Simulation summary

r2SCAN on HSE06 geometries run on rutile TiO2 (P42/mnm), W on Ti's site, charge 0, spin 1, about Cs symmetry, nucleus: Ti with 6 O at 1.88 to 2.01 Å, 2.89 Å from the atom with the most spin (remark: hardly checked against measurements for such a metal; much of the isotropic part may be the PAW potential's error; the orbital term is left out, and may be large; in a test radical the isotropic part was over 25% off the all-electron value) finished: isotropic ⁴⁷Ti hyperfine coupling a = 0.26 MHz